DFT results

At the LDA level, a freestanding sheet of As$_{2}$Se$_{3}$ in P$\bar{3}$m1, no. 164 (number of layers: 1) shows a cleavage energy of 0.22 J m⁻².

According to PBEsol, a Na-on-Ag substitution (Na$_\text{Ag}$) in AgBa$_{2}$O$_{3}$ in Immm, no. 71 (1 in every 5 substituted) has a ΔE$_{sub}$ of -1.25 eV.

According to r²SCAN+SOC, AlCu$_{2}$Ba in P6$_{3}$/mmc, no. 194 has a ΔE$_{f}$ of -0.23 eV atom⁻¹.

At the r2SCAN level, Al$_{6}$Ag$_{6}$YLa$_{2}$ in Fmmm, no. 69 shows a ΔE$_{f}$ of -0.35 eV atom⁻¹.

According to MVS, a neutral Al-on-Ag antisite defect (Al$_\text{Ag}$) in Al$_{2}$AgLiS$_{4}$ in I$\bar{4}$2m, no. 121 (cell size N$_{atoms}$ = 40) has a calculated largest eigenvalue gap in the neighborhood of the Fermi level of 2.014 eV and a calculated energy gap between occupied and unoccupied states of 0.953 eV.

At the PBEsol level, a neutral S vacancy (V$_\text{S}$) (next to 2 Fe, 1 Rh and 1 S) in RhFeS$_{4}$ in P2$_{1}$/c, no. 14 (24-site supercell, all Δμ = 0 relative to the elemental phases) shows an energy of formation of 1.90 eV.

At the HSE06 level, AlSc$_{4}$YN$_{6}$ in Pm, no. 6 shows a calculated largest eigenvalue gap in the neighborhood of the Fermi level of 1.209 eV and a calculated energy gap between occupied and unoccupied states of 1.209 eV.

At the HSE06 level, RuCo4Cu9 in P-6m2 (remark: doubtful) shows a ΔE$_{f}$ of 0.08 eV atom⁻¹.

According to r2SCAN, an Ag$_{2}$AuPt(11$\bar{2}$0) slab in R$\bar{3}$m, no. 166 (8.4 Å slab) (remark: doubtful) has a mean density of states in a window of roughly ±0.2 eV centred on E$_{F}$ of 0.579 states/eV per atom.

According to PBEsol, CuCo$_{2}$VZr$_{2}$ in C2/m, no. 12 has a ΔE$_{f}$ of -0.24 eV atom⁻¹.

At the HISS+SOC level, a Bi$_{4}$Ni(100) slab in P4/nbm, no. 125 (6.5 Å slab) shows a work function of 4.00 eV.

At the BEEF-vdW level, a Zn$_{3}$Cu$_{2}$Au$_{4}$(001) slab in C2/m, no. 12 (11.8 Å slab) (remark: doubtful: it includes the strain energy of another functional's geometry) shows a specific surface energy of 0.73 J m⁻².

At the PET-MAD-S 1.6 (machine-learned potential) level, ordered Cd$_{0.2}$Hg$_{0.8}$S in Cm, no. 8 shows a minimum optical phonon frequency ω$_{min}$ at the Γ point (imaginary modes negative) of 19.70 cm-1.

At the SevenNet-l3i5 (machine-learned potential) level, an Au-on-Pd substitution (Au$_\text{Pd}$) (next to 8 Pd and 4 Pt) in Pd$_{3}$Pt$_{2}$ in I4/mmm, no. 139 (1 in every 15 substituted) shows a ΔE$_{sub}$ of -0.04 eV.

At the r²SCAN+D3(BJ) level, a neutral Zn-on-Ir antisite defect (Zn$_\text{Ir}$) (next to 4 Ir, 6 Ti and 2 Zn) in ZnIr$_{6}$Ti$_{5}$ in C2/m, no. 12 (cell size N$_{atoms}$ = 24) shows a mean density of states in a window of roughly ±0.4 eV centred on E$_{F}$ of 0.629 states/eV per atom.

According to MACE-MPA-0 (machine-learned potential), a Bi-on-Sb substitution (Bi$_\text{Sb}$) (8-fold site) in TiCe$_{3}$Sb$_{5}$ in P6$_{3}$/mcm, no. 193 (1 in every 20 substituted) has a ΔE$_{sub}$ of 0.49 eV.

At the PBEsol level, the (100) surface of YVGe in P4/nmm (9.6 Å film) shows a mean density of states in a window of roughly ±0.2 eV centred on E$_{F}$ of 0.889 states/eV per atom and a maximum local spin moment of 0.000 μ_B.

At the r2SCAN level, the (100) surface of GaAl2PSb2 in Imm2 (8.4 Å film) shows an electron affinity of 4.04 eV.

At the r²SCAN-L level, a PaO$_{2}$(110) slab in Fm$\bar{3}$m, no. 225 (7.6 Å slab) shows a work function of 2.21 eV.

According to DD-r²SCANH, a neutral Cr vacancy (V$_\text{Cr}$) in CrGe$_{2}$F$_{6}$ in P$\bar{1}$, no. 2 (cell size N$_{atoms}$ = 36) has a calculated largest eigenvalue gap in the neighborhood of the Fermi level of 4.628 eV, a calculated energy gap between occupied and unoccupied states of 4.628 eV, a cell spin magnetic moment of 10 μ_B and a maximum local spin moment of 3.327 μ_B.

According to r2SCAN, a NiCoZr$_{2}$(100) slab in P2$_{1}$/m, no. 11 (9.8 Å slab) has a specific surface energy of 1.60 J m⁻².

According to SevenNet-l3i5 (machine-learned potential), Mg2Zr2PdPt3 in Imm2 has an atomic volume of 18.4 A^3/atom.

At the HSE06 level, ZrNi6Al in P4/mmm shows a mean density of states in a window of roughly ±0.4 eV centred on E$_{F}$ of 0.484 states/eV per atom.

At the PBEsol level, ordered CoSi$_{0.25}$Ge$_{0.75}$ in Cm, no. 8 shows a ΔE$_{f}$ of -0.35 eV atom⁻¹.

At the rVV10 level, a freestanding sheet of InYSe$_{3}$ in R3m, no. 160 (number of layers: 1) shows a calculated E$_{g}$ of 0.29 eV.

According to WC, AgYSi in Pnma, no. 62 has a calculated E$_{g}$ of 0.00 eV.

At the LDA level, ScHfPd4Si2 in Amm2 shows a mean density of states in a window of roughly ±0.4 eV centred on E$_{F}$ of 0.492 states/eV per atom.

At the HSEsol level, a sheet of TiP2S6 in R3 (1 layer) shows an electron affinity of 4.71 eV.

At the r2SCAN level, ZrScPSe in R3m, no. 160 shows a lattice parameter a of 3.723 Å, a lattice constant c of 19.70 Å, a density of 5.183 g/cc, an average nearest-neighbor distance of 2.637 Å and a shortest interatomic distance of 2.572 Å.

According to rev-vdW-DF2, Zr$_{2}$HfS$_{3}$Se$_{3}$ in Cm, no. 8 has a ΔE$_{f}$ of -1.54 eV atom⁻¹.

According to rMS-RPBEl, Pb substituting for Ru (site 2 of 3) in BiRu3O6 in R3 (1 in 9) (remark: doubtful: it includes the strain energy of another functional's geometry) has a ΔE$_{sub}$ of -0.03 eV.

According to HSE06, a Ge-on-Pt substitution (Ge$_\text{Pt}$) in PtTe in R$\bar{3}$m, no. 166 (1 in every 14 substituted) has a mean density of states in a window of roughly ±0.4 eV centred on E$_{F}$ of 0.378 states/eV per atom.